First-principles data

Formula, Space group, Theory, Remark, net magnetic moment μ [μ_B/atom]
Er2SiO5, C2/c, r2SCAN, 4f moments left out, 0.00
LuHf₂Ta₄N₈, Cmcm, r2SCAN, -, 0.00
AlSiAsO6, P42nm, r2SCAN, -, 0.00
Ag32Pt(SO4)8Te7, R3, r2SCANh, -, 0.00
Mg₂SnSe₄, Imma, r2SCAN+rVV10, -, 0.00
La₃₁IrO₄₈, R3̄, HSE06, -, 0.00
Ba5Ru9O28, P1, r2SCAN, -, 0.05
Mg₃ZnS₄, Pmn2₁, r2SCAN, -, 0.00
Ba4Sb3O10, Cm, r2SCAN, -, 0.00
RbBaHf₆N₉, P312, r2SCAN, -, 0.00
Ti₃VReCoO, I4₁md, r2SCAN, the magnetic order is undecided, 0.12
LiZn₇Ti₈N₁₆, P1, r2SCAN, the magnetic order is undecided, 0.02